DFT results

A N substitutional on C in Nb2SC MAX phase (1 in 8) was studied in GGA-PBE, where its electronic density of states near the Fermi level (within about 0.4 eV) equals 0.462 states/eV per atom. Within HSE06@PBE, the lanthanum oxyfluoride(110) surface in F-43m (10.2 Å film) is found to have a CBM depth below vacuum of 0.77 eV. WMoS3Te in Pm was studied in PET-OMat-S+D3(BJ) (machine-learned potential), where its softest optical mode frequency at q = 0 (negative if unstable) equals 121.5 cm⁻¹. Within MEAM (force field), the tungsten(110) surface in Im-3m (4.5 Å film) is found to have a specific surface energy of 3.34 J/m2. In the lab, W (Im-3m) shows a mean surface energy of 2.9 J/m². Within PBEsol+D3(BJ), the Ga2NAs(100) surface in Pmn2_1 (3.6 Å film) is found to have a CBM depth below vacuum of 3.49 eV. A neutral I interstitial in CsCl-type thallium iodide in Pm-3m (32-atom cell, I-rich) was studied in revTPSS (remark: doubtful: it includes the strain energy of another functional's geometry), where its E_f equals 1.32 eV. Within r²SCAN, the Ta2VC3(001) surface in Immm (9.2 Å film) is found to have a specific surface energy of 3.62 J/m2. the α-gallium oxide(0001) surface in R-3c (9.1 Å film) was studied in MACE-MPA-0 (machine-learned potential), where its specific surface energy equals 0.98 J/m2. AgCuAl2 in P-6m2 was studied in GGA-PBEsol, where its electronic density of states near the Fermi level (within about 0.4 eV) equals 0.256 states/eV per atom. the KLaTi2O6(100) surface in I-42m (10.9 Å film) was studied in GGA-PBEsol, where its valence band maximum below the vacuum level equals 6.21 eV. Within GGA-PBEsol, a neutral Ba vacancy in Ba3Sr in P63/mmc (24-atom cell) is found to have an average outward relaxation of the first-neighbor shell around the defect of -0.021 Å and a greatest distance moved by any host atom of 0.086 Å. Si2SnGe in P-4m2 was studied in LDA, where its atomic volume equals 23.8 Å³ per atom.